DFT results

Within GGA-PBE, ScVB₄ in Pmmm, #47 is found to have an electronic density of states near the Fermi level (within about 0.2 eV) of 0.204 states/eV per atom.